The (10-10) facet of Cd5MgS5Se in P31m, trigonal (d_slab = 18.6 Å) was studied in DFT-r2SCAN, where its calculated smallest direct gap equals 2.104 eV. Substitutional vanadium on the Cd site in ordered Mg0.5Cd0.5Te in R3m, rhombohedral (25% vanadium-substituted, +0.75% equibiaxial strain in (0001) ∥ cubic {111}) was studied in WC, where its net spin moment of the cell equals 3 μB and its largest spin moment on one atom equals 2.431 μB. The (001) facet of ordered Ge0.5Si0.5O2 in P-421m, tetragonal (d_slab = 5.6 Å) was studied in DFT-PBEsol, where its surface energy equals 1.30 J/m². Within PBEsol+D3(BJ), the (110) facet of thortveitite-type Cd2As2O7 (d_slab = 16.4 Å) (remark: doubtful: it includes the strain energy of another functional's geometry) is found to have a surface energy of 0.83 J/m².